Calculated properties

tetragonal BF4Na in #88
functional: PBE
formation energy from the elements: -2.92 eV atom⁻¹
expt.: BF4Na (Cmcm): formation enthalpy = -1774 kJ/mol (single crystal, 298 K)

tetragonal Mg3NiO4 (magnesium nickel oxide) in #139
functional: r2SCAN+U+rVV10
formation energy from the elements: -2.61 eV atom⁻¹